crystal	case	functional	remark	thermodynamically stable charge state over the entire 4H-SiC band gap [e]
Si on C's site near the interface of SiO2 on the polar faces of 4H-SiC	1.1 Å into the 4H-SiC from interface 1, the Si face, (0001), of 4H-SiC against SiO2, at a site bonded to 4 Si	r2SCAN meta-GGA	one site in one model; shallow levels aren't counted	0.00